According to HSE06, TiSn<sub>4</sub>O<sub>10</sub> (titanium tin oxide) in P-42<sub>1</sub>m has a formation energy of -2.0 eV/atom.
At the r²SCAN level, CaHfPt2 in Fm-3m shows a bulk modulus of 137 GPa.
At the r2SCAN+rVV10 level, Y<sub>5</sub>Se<sub>4</sub>S in I4/mmm shows a density of 5.70 g/cm³, an energy above competing phases of 18 meV/atom, a cohesive energy of 5.65 eV/atom and a states at Fermi level of 0.47 per eV per atom.
At the r2SCAN+rVV10 level, La2S3 in Pnma shows a lattice thermal conductivity in its best direction at 300 K by the Boltzmann equation in r2SCAN of 3.85 W/(m K).